Formula  Theory  Remark  Surface reaction energy ΔE, each adsorbate in its own cell [eV]
*RuO(CH$_3$)F$_3$ + *H → *RuOF$_3$ + *CH$_4$ on Ru(0001)  rev-vdW-DF2  this method puts whole depositions too far uphill  0.03
Cl-transfer step from adsorbed BHCl$_2$ to the Ni(111) surface, BHCl$_2$* → BHCl* + Cl*  optB88-vdW//rev-vdW-DF2  not checked against measurements  -0.65